HSE06 run on MgHfPtPd (space group #216), neutral antisite platinum on the hafnium sublattice (PtHf), 32-atom simulation cell finished: D(E) averaged from about 0.4 eV below to about 0.4 eV above EF = 0.424 states/eV per atom